{"formula": "VW3CN3", "sg": "P3m1", "case": "neutral N interstitial, 32-atom cell, from the pure elements", "xc": "SOGGA", "remark": "doubtful: it includes the strain energy of another functional's geometry", "energy of formation [eV]": 3.03}
{"formula": "Ti4Mo", "sg": "I4/m", "case": "(100) surface, 3.6 Å film", "xc": "MS1", "WF [eV]": 3.58}
{"formula": "orthorhombic InAlCdO4", "sg": "Imma, no. 74", "xc": "SCAN+rVV10", "electron band mass [mₑ]": 0.25}
{"formula": "AuCu5", "sg": "Cmmm", "case": "(100) surface, 11.0 Å film", "xc": "r2SCAN meta-GGA", "WF [eV]": 4.68}
{"formula": "monoclinic U2CaSrO8", "sg": "P2/m, no. 10", "case": "neutral O vacancy (VO) (site 3 of 4), periodic cell with 24 atoms", "xc": "DFT (PBEsol)", "total spin magnetic moment of the cell [Bohr magnetons]": 2.001}
{"formula": "rhombohedral Al4AgCo2", "sg": "R-3m, no. 166", "xc": "EAM (force field)", "remark": "doubtful: it relaxed to a cell whose proportions differ from the given one's by over 8%", "G_VRH [GPa]": 41.33, "E_VRH [GPa]": 109.8, "C11 [GPa]": 180.4, "C12 [GPa]": 84.18, "C13 [GPa]": 69.72, "C33 [GPa]": 159.4}
{"formula": "ScTiCu4Al2", "sg": "P4/mmm", "xc": "r2SCAN meta-GGA", "unit cell dimension a [angstrom]": 4.301, "lattice constant c [angstrom]": 6.033}
{"formula": "InAlPAs", "sg": "P-4m2", "case": "neutral Al-on-P antisite, 32-atom cell, from the pure elements", "xc": "DFT-LDA", "remark": "doubtful: it includes the strain energy of another functional's geometry", "energy of formation [eV]": 2.84}
{"formula": "Bi2ZnF12", "case": "neutral Bi vacancy (VBi) in a sheet, periodic cell with 30 atoms", "xc": "r2SCAN meta-GGA", "total spin magnetic moment of the cell [Bohr magnetons]": 1, "maximum site-projected spin moment [Bohr magnetons]": 0.610}
{"formula": "orthorhombic Sn2NiMg", "sg": "Cmmm, no. 65", "xc": "MACE-MPA-0 (machine-learned potential)", "atomic volume [Å³ per atom]": 21.7}
{"formula": "orthorhombic Fe2V3Nb3", "sg": "Fmmm, no. 69", "xc": "DFT (PBEsol)", "remark": "doubtful: the average over energy may be far from the value at the Fermi level itself, and can even change the other way", "average DOS within approximately ±0.4 eV of the Fermi level [states/eV per atom]": 0.884}
{"formula": "Mg2Ni3In3", "sg": "P63/mcm", "case": "neutral Mg interstitial, 32-atom cell", "xc": "DFT (PBEsol)", "average DOS within approximately ±0.4 eV of the Fermi level [states/eV per atom]": 0.324}
{"formula": "Mg2Cd4Se5Te", "sg": "Cm", "xc": "DFT (PBEsol)", "formation energy [eV/atom]": -0.71}
{"formula": "tetragonal Ag2BaSb2", "sg": "P4/nmm, no. 129", "case": "(1 1 0) surface, 7.2 Å thin film", "xc": "DFT (PBEsol)", "E_surf [J/m²]": 0.65}
{"formula": "Zr4AuGa", "sg": "P4/mcc", "case": "neutral Zr vacancy, 24-atom cell", "xc": "r2SCAN meta-GGA", "average outward movement of the atoms coordinating the defect site [angstrom]": -0.089, "greatest distance moved by any host atom [angstrom]": 1.436}
{"formula": "Rb2CrH5", "sg": "P4/mmm", "case": "Cd substituting for Cr, 1 in 4", "xc": "rev-vdW-DF2", "remark": "not the ground state", "total spin magnetic moment of the cell [Bohr magnetons]": 10, "maximum site-projected spin moment [Bohr magnetons]": 2.899}
{"formula": "hexagonal Mo3VN4", "sg": "P-6m2, no. 187", "xc": "r2SCAN meta-GGA", "unit cell dimension a [angstrom]": 2.816, "lattice constant c [angstrom]": 11.24}
{"formula": "Ba2UCoO6", "sg": "Fm-3m", "xc": "OFR2", "maximum site-projected spin moment [Bohr magnetons]": 1.053}
{"formula": "monoclinic Y8SbB18", "sg": "C2/m, no. 12", "case": "short dopant–dopant distance", "xc": "r2SCAN+SOC", "remark": "doubtful: it includes the strain energy of another functional's geometry", "pair interaction energy E_int (negative values indicate attraction) [eV]": 0.018}
{"formula": "rhombohedral CuAgBa2", "sg": "R3m, no. 160", "case": "(11-20) surface, 4.6 Å thin film", "xc": "HSE06 hybrid DFT", "average DOS within approximately ±0.2 eV of the Fermi level [states/eV per atom]": 0.461}
{"formula": "monoclinic CuYCaTe3", "sg": "P21/m, no. 11", "case": "(0 1 0) surface, 4.2 Å thin film", "xc": "BLYP", "ionization potential [eV]": 4.67}
{"formula": "monoclinic GaIn2P2As", "sg": "Cm, no. 8", "case": "neutral P vacancy (VP) (site 1 of 4), periodic cell with 36 atoms", "xc": "r2SCAN meta-GGA", "remark": "doubtful", "total spin magnetic moment of the cell [Bohr magnetons]": 0.500, "maximum site-projected spin moment [Bohr magnetons]": 0.074}
{"formula": "rhombohedral Cu2NiCo2", "sg": "R-3m, no. 166", "case": "(10-11) surface, 4.3 Å thin film", "xc": "DFT (PBEsol)", "WF [eV]": 4.66}
{"formula": "orthorhombic Pt2Ta", "sg": "Immm, no. 71", "xc": "WC", "average DOS within approximately ±0.4 eV of the Fermi level [states/eV per atom]": 0.523}